DFT results

Calculations on YRh2Si2 [I4/mmm] with r2SCAN yield an average net Bader charge per Y atom of 1.77 e, an average net Bader charge per Rh atom of -1.09 e and an average net Bader charge per Si atom of 0.20 e.

Calculations on Ce2N2Se [P-3m1] with r2SCAN yield an average net Bader charge per Ce atom of 2.01 e, an average net Bader charge per N atom of -1.46 e and an average net Bader charge per Se atom of -1.11 e.

With r2SCAN, we obtain for Lu3C2H [Immm] an average net Bader charge per Lu atom of 1.76 e, an average net Bader charge per C atom of -2.25 e and an average net Bader charge per H atom of -0.77 e.

With r2SCAN, we obtain for Ga5Zn6Mg3 [Pmmn] an average net Bader charge per Mg atom of 1.57 e, an average net Bader charge per Zn atom of -0.28 e and an average net Bader charge per Ga atom of -0.61 e.